Simulation summary

crystal & system & theory & remark & smallest-magnitude principal value of the ¹⁷O hyperfine tensor [MHz] & intermediate-magnitude principal value of the ¹⁷O hyperfine tensor [MHz] & largest-magnitude principal value of the ¹⁷O hyperfine tensor [MHz] & core-polarization contribution to the ¹⁷O isotropic hyperfine coupling constant [MHz] \\
\hline
baddeleyite-type hafnium oxide & C-Mg pair (C$_\text{O}$–Mg$_\text{Hf}$), charge 0, spin 1, on the O site with 3 Hf at a mean 2.08 Å, about C1 symmetry, nucleus: O with 1 C at 1.33 Å, 1 Mg at 2.15 Å and 2 Hf at 2.18 to 2.73 Å, 1.33 Å from the atom with the most spin & hybrid DFT (HSE06) & the ground state is unsure & 10.6 & -21.7 & -31.8 & 19.6 \\